Calculated properties

[LDA] AlB2-type B2Y: electronic density of states near the Fermi level (within about 0.4 eV) = 0.346 states/eV per atom
[LDA] orthorhombic Al8Cu3Ru [C222, No. 21], lithium incorporated on the copper sublattice (Li_Cu) (site 2 of 3), 1 of 9 replaced: electronic density of states near the Fermi level (within about 0.4 eV) = 0.394 states/eV per atom